DFT results

Task: estimate the r2SCAN result for B diffusion along the Σ17 (530)[001] symmetric tilt grain boundary in bcc Mo (remark: this method missed its lab check).
Answer: ΔE_seg (reference: most stable solute site in bulk Mo, negative = segregation favored) -3.23 eV